Calculated properties

* bare monoclinic HfO2(-111), ligand transfer O* + SiF4 → O-SiF3* + F*, which hands F to a top Hf atom (originally bonded to 6 O), 1.31 nm² cell: rev-vdW-DF2//r²SCAN+rVV10 (remark: not checked against measurements; a higher saddle may lie on the way; the saddle covers only a later part of the step) activation energy from the adsorbed state 0.08 eV, transition-state energy relative to the separated reactants -1.53 eV
* dehydroxylated α-quartz SiO2(0001) with siloxane bridges, etch step (*O)3SiF + HCl(g) → (*O)2SiClF + *OH (HCl breaking the Si-O back bond; once the site has reacted with 1 HF), 1.44 nm² cell: HSE06-D3(BJ)//r²SCAN+rVV10 with a CCSD(T) cluster correction (remark: r2SCAN+rVV10 missed its lab check on barriers) activation energy from the adsorbed state 1.63 eV, transition-state energy relative to the separated reactants 1.41 eV, backward activation energy Ea,b 0.47 eV, overall reaction barrier, taken as the greatest climb from any state to one after it 1.63 eV